First-principles data

ordered AlAs0.6P0.4 in R3m by DFT (PBEsol) => formation energy from the elements -0.49 eV atom⁻¹
CoPt3Al4 in R3 by TM (remark: doubtful: it includes the strain energy of another functional's geometry) => formation energy from the elements -0.82 eV atom⁻¹
RbCdP in P63/mmc by PBEsol+D3(BJ) => formation energy from the elements -0.32 eV atom⁻¹
BiGaAlAs3 in C2221 by DFT (PBEsol) => formation energy from the elements -0.07 eV atom⁻¹
ZrTe2S in P21/m by rVV10 => formation energy from the elements -0.86 eV atom⁻¹
CsBaSbBr6 in P312 by SCAN (remark: doubtful: it includes the strain energy of another functional's geometry) => formation energy from the elements -1.68 eV atom⁻¹
Ti3NbV2Bi2 in I4mm by DFT (PBEsol) => formation energy from the elements -0.02 eV atom⁻¹
Ca2Ag2SeTeF2 in P4mm by DFT (PBEsol) => formation energy from the elements -1.94 eV atom⁻¹